Computed values

crystal; symmetry; system; theory; result
CCuNb2S2; P3m1; -; PBEsol; "N(E) within ~0.2 eV of E_F 0.279 states/eV per atom; orientationally averaged unscreened plasma frequency 3.903 eV; free-carrier plasma energy in the ab plane 4.621 eV; c-axis unscreened plasma energy 1.733 eV; mean ρ_0 × λ over crystal directions 18.23 10⁻¹⁶ Ω m²; resistivity–mean free path product in the basal plane 13.23 10⁻¹⁶ Ω m²"
HfSn2Te6; P-3m1; +2% biaxial strain in the (0001) plane; LDA; N(E) within ~0.2 eV of E_F 0.382 states/eV per atom
MoP; P-6m2; +2.4% shear strain between [11-20] and [0001]; rSCAN; "N(E) within ~0.2 eV of E_F 0.382 states/eV per atom; average v_F 6.308 10⁵ m/s"
CaIr2Ti2; I4/mmm; -; r2SCAN-L; N(E) within ~0.2 eV of E_F 0.837 states/eV per atom
GeSi3; Cc; -; MS2; N(E) within ~0.2 eV of E_F 0.037 states/eV per atom
CdGaIrRh; F-43m; -; LDA; "N(E) within ~0.2 eV of E_F 0.303 states/eV per atom; average v_F 7.417 10⁵ m/s"
Ge3Hg4Si; R3m; using the Sn4SiGe3 cell parameters; r2SCAN; N(E) within ~0.2 eV of E_F 0.337 states/eV per atom
BaNiPF; P4/nmm; +0.8% biaxial strain in the (001) plane; PBEsol; "N(E) within ~0.2 eV of E_F 0.410 states/eV per atom; E_strain 0.984 meV per atom; mean biaxial stress (tension positive) 0.873 GPa"